DFT results

[HSE06] h-boron nitride, H(i)-H(i) associate, at the measured lattice, charge -1, spin 1/2, about C2h symmetry (remark: this charge is never the stable one): integrated spin density summed over all B sites = 0.38 electrons, integrated spin density summed over all H sites = 0.41 electrons, integrated spin density summed over all N sites = 0.21 electrons
[optB88-vdW on rev-vdW-DF2 geometries] bare W(110), ordered monolayer of the phosphonic acid C11H25O3P (R-PO(OH)2 → RPO3H* + ½ H2, R = undecyl) (remark: not checked against measurements; a small difference, which magnifies errors): reaction energy per additional molecule as coverage goes from 3.54 to 4.04 nm⁻² (negative if favourable) = -4.2 eV, reaction energy per additional molecule as coverage goes from 4.04 to 4.72 nm⁻² (negative if favourable) = -5.0 eV
[r2SCAN] substitutional O at the N site in an amorphous SiO2 stack between TaN(001) electrodes with 4.0 extra O/nm², site in the electrode's interface layer (interface 1), CN(Ta) = 5, 8.0×10¹³ cm⁻² (remark: one site in one model; not checked against measurements): formation energy with EF at the electrode Fermi level, relative to O2 and N2 molecules = -1.83 eV
[PBE0-D3(BJ)//ωB97X-D3(BJ)] gaseous Ru(OMe)3, name: trimethoxoruthenium (remark: not checked against measurements; a ground state's spin is unsure): adiabatic electron affinity (AEA) = 1.18 eV, vertical detachment energy (VDE) of the anion = 1.67 eV
[ωB97M(2)//PBE0-D3(BJ)] gas-phase reaction ZrF3 → ZrF2 + F (remark: not checked against measurements; a ground state's spin is unsure): BDE_298 = 671.5 kJ mol⁻¹
[r²SCAN+rVV10] vacancy-compensated Al-doped HfO2 in the antipolar Pbca structure, 6.25% Al on cation sites, 1.56% V_O on O sites, Hf30Al2O63 SQS supercell, one configuration, matched to the polar phase's (111) plane at 0% biaxial strain, own lowest-energy orientation: mean Bader charge on Al atoms = 2.60 e, mean Bader charge on Hf atoms = 2.73 e, mean Bader charge on O atoms = -1.38 e
[PBEsol ΔSCF on r²SCAN+rVV10 geometries] pristine RuAl (110) facet, surface Ru atom (bonded to 6 Al and 4 Ru, and to Mg of the adsorbate; level with the adsorbate-free surface's top heavy atom; one of 2 alike) beside reacted MgCp2 (split into C5H5Mg (on Al and Ru) and C5H5 (on Ru)), adsorbate coverage of 1.00 per nm² (remark: its lab check passed, but had no case like this; other products may be lower): XPS chemical shift of Ru 3d5/2 from the substrate component = -0.13 eV
[r²SCAN+rVV10] coherently strained Pd film on clean Ti-terminated TiN(111) (remark: this method missed its lab check on wetting; the slab's magnetism may be an artefact; this method wrongly makes the bulk metal magnetic): ΔE per atom for adding monolayer 1 from unstrained bulk metal (< 0 for wetting) = -1.09 eV, energy per atom to add ML 2, referenced to strain-free bulk metal = 0.36 eV, energy per atom to add ML 3, referenced to strain-free bulk metal = 0.22 eV, change in surface energy on adding the first monolayer, relative to the bulk metal = -2.25 J m-2
[RPBE] interstitial C at the coincidence interface of NiAl(110) with bcc Ta(110), Γ = 1/0.70 atoms/nm², 2:3 interface supercell, twisted by 0°, Ta lattice strained 0.1% and 0.1% (remark: the same calculation in r2SCAN missed its lab check; an idealized interface, with no sites tried inside the Ta; the conductor would break within itself first): change in Griffith work of interfacial separation per solute atom (Rice-Wang, negative if embrittling), solute on the tantalum fracture surface = -0.60 eV
[transition-state theory on r²SCAN+rVV10] clean Si(001)-(2×1) with a single subsurface P dopant atom just under the site, reaction GeH4(g) → GeH3* + H* (dissociative adsorption) at the two atoms of one dimer (bare Si and bare Si), periodic surface cell, 2.36 nm² (remark: this method missed its lab check on barriers): log₁₀ of the first-order rate constant for reaction from the adsorbed state, in s⁻¹, at 800 °C = 10.8, log₁₀ of the first-order rate constant for reaction from the adsorbed state, in s⁻¹, at 1000 °C = 11.0
[optB88-vdW//rev-vdW-DF2] Pd2Si [P-62m], (10-11) surface, outer planes as cut: PdSi/Si/Pd/Pd at depths of 0.0/0.5/0.7/1.2 Å (remark: not checked against measurements): WF = 4.94 eV; vs measured: Pd2Si (P-62m): work function 5.1 eV
[r²SCAN+rVV10] polar orthorhombic HfO2 with Si substituting for 6.25% of the cations, fully relaxed, one Hf30Si2O64 SQS, uniform shift-across (SA) switching path through Pbcm, O passing through the cation planes (remark: this method missed its lab check; real films switch at far lower fields): intrinsic coercive field from the maximum slope of the switching path, forward = 20.3 MV/cm, intrinsic switching field from the maximum slope of the energy path, backward = 20.2 MV/cm
[PBEsol (partly with r²SCAN force constants) + T-matrix] wurtzite InN [P63mc], H on N's site, charge +2 (remark: not checked against measurements; the defect's scattering is probably a little low; a weak resonance can come from the cell's size; the host's gap nearly or wholly closes in this functional; rough, as an atom is too loosely held to be harmonic): phonon-scattering resonance frequency f_res = 1.4 THz
[scalar-relativistic r²SCAN] isolated system of one neutral molybdenum atom and one neutral cadmium atom, sign convention: + for a positive Cd end, state: lowest found: dipole moment at R = 1.4 Å = -1.20 D, dipole moment at R = 1.5 Å = -2.38 D, dipole moment at R = 1.6 Å = -2.33 D, dipole moment at R = 1.8 Å = -0.11 D, dipole moment at R = 2 Å = -0.30 D, dipole moment at R = 2.2 Å = -0.37 D
[r²SCAN+rVV10] an antiparallel bilayer of PtSe2 with its upper layer shifted 1/6 of the cell's long diagonal from AbC CbA stacking, under a vertical pressure of 2 GPa, sites lettered from the bottom, anions in capitals, AbC AcB is at 1/3 (remark: not checked against measurements): H − H(AbC AcB) = 146.28 meV per unit cell, spacing of the atomic planes bounding the van der Waals gap = 3.191 Å, electrostatic potential jump from the vacuum below to the vacuum above = 20.3 mV
[HSE06] ThCr2Si2-type BaRh2As2 [I4/mmm, #139], r²SCAN geometry: Sharvin conductance per unit area through the (001) plane = 0.420 ×10¹⁵ S/m², Sharvin conductance per unit area through the (100) plane = 0.438 ×10¹⁵ S/m², Sharvin conductance per unit area through the (110) plane = 0.448 ×10¹⁵ S/m², Sharvin conductance per unit area through the (101) plane = 0.448 ×10¹⁵ S/m², Sharvin conductance per unit area through the (111) plane = 0.454 ×10¹⁵ S/m²
[HSE06+rVV10 on r²SCAN+rVV10 geometries] W adatom on free-standing O-doped 1H-MoS2 monolayer (one upper-face S replaced by O) (remark: not checked against measurements; the atom pulls one of the sheet's from its place; a trap on the path costs more to leave; assumes that the spin changes freely): activation energy for passing through the sheet from above, starting from the landing site = 1.33 eV, activation energy for passing through the sheet from below, starting from the landing site = 2.98 eV
[r²SCAN on HSE06 geometries] InGaZnO4 [P2/m], Ga on Zn's site next to interstitial O, Ga and Zn ordered in rows, charge 0, spin 1/2, about C1 symmetry, nucleus: Zn with 6 O at 2.00 to 2.29 Å, 2.29 Å from the atom with the most spin (remark: this charge is never the stable one; the isotropic part lacks core polarization): isotropic hyperfine coupling constant of ⁶⁷Zn = -11.2 MHz, b(⁶⁷Zn) (hyperfine convention A∥ = a + 2b) = 2.75 MHz
[ωB97M-V//ωB97X-D3(BJ)] the gas-phase ion-pair formation e⁻ + Nb(NtBu)Br2 → Nb(NtBu)Br⁺ + Br⁻ + e⁻ (remark: not checked against measurements): 0 K thermochemical limit for the reaction = 7.78 eV
[PBEsol] wurtzite AlN alloyed with Ca and Si at 4.17% and 4.17% of the cation sites, respectively, zero stress, one Al44Ca2Si2N48 special quasirandom structure (SQS) (remark: not checked against measurements): unit-cell edge length a = 3.131 Å, lattice constant c = 5.008 Å
[PBE0-D3(BJ)//ωB97X-D3(BJ)] the gas-phase dissociative ionization e⁻ + GaMe3(NMe3) → GaMe3 + NMe3⁺ + 2 e⁻ (remark: not checked against measurements): 0 K thermochemical limit for the reaction = 8.38 eV
[transition-state theory on r²SCAN+rVV10] amorphous SiO2 with 4.1 Si-CH3 per nm², reaction BuSH → SBu* + H* (by S-H scission, opening one of the surface's Si-O bonds; BuSH = butanethiol), 1.45 nm² cell, gas at 10 Pa (remark: this method missed its lab check on sticking probabilities; may include the release of crowding strain; one patch of a glass that a learned potential made; the product can fall back, so it assumes a further step that takes 1 s; the slab may have a lower form): log10 of net reaction events per site per second at 150 °C, disregarding competing reactions = -13.1, log10 of net reaction events per site per second at 250 °C, disregarding competing reactions = -13.3, log10 of net reaction events per site per second at 350 °C, disregarding competing reactions = -13.4, log10 of net reaction events per site per second at 450 °C, disregarding competing reactions = -13.5
[r²SCAN on r²SCAN+rVV10 geometries] bare (010) β-Ga2O3, surface Ga atom (bonded to 3 O, and to O of the adsorbate; 0.1 Å above the adsorbate-free surface's top heavy atom) beside reacted acetylacetone (enol) (split into C5H7O2 (on Ga) and H (on O)), adsorbate coverage of 0.73 per nm² (remark: the surface is metastable, as it has a lower form; other products may be lower): ground-state partial charge on Ga from Bader analysis = 1.96 e, Q_Bader of Ga (final state, incl. core-hole charge) = 2.35 e
[ωB97X-D3(BJ)] gaseous ScOBr⁻, doublet, anion of: bromooxoscandium: internuclear separation R(Sc–O) = 1.691 Å, internuclear separation R(Sc–Br) = 2.602 Å, θ(Br–Sc–O) = 121 deg